4H-SiC [P63mc], Ta on C's site, 4H polytype, quasi-cubic (k) C site, charge +3, Ta relaxed off the site, like an interstitial beside a vacancy, no free-carrier scattering, 1e20 defects/cm³, 300 K, relaxation-time approximation
functional: HSE06 (partly with r²SCAN force constants) + T-matrix and Boltzmann transport
remark: the same calculation in r2SCAN missed its lab check on dopants that give free carriers; the defect's scattering is probably a little low; from a small supercell, whose images affect the defect strongly
phonon frequency at 50% thermal conductivity accumulation: 2.1 THz
phonon MFP Λ at κ_cum/κL = 50%: 1200 nm